r2SCAN ΔSCF on r2SCAN+rVV10 geometries predicts that a Cl atom (in Cl2Nb; bonded to Nb; one of 2 alike) of reacted NbCl5 (split into Cl2Nb (on Si) and 3 × Cl (on Si)) on clean Si(100)-p(2×2) with buckled dimers (adsorbed at a surface density of 0.85 × 10¹⁴ per cm²) (remark: not checked against measurements; other products may be lower) has an initial-state Cl 2p3/2 core-level shift vs. Cl bonded to Nb in gas-phase NbCl5, averaged over 5 such atoms of -0.12 eV.